Computed values

compound  symmetry  functional  G_VRH [GPa]  polycrystalline Young's modulus (Hill) [GPa]  stiffness matrix element C11 [GPa]  stiffness matrix element C12 [GPa]  stiffness matrix element C13 [GPa]  stiffness matrix element C33 [GPa]
intermetallic CrCo3  #139  MEAM (force field)  63.60  172.0  263.5  156.1  162.1  257.3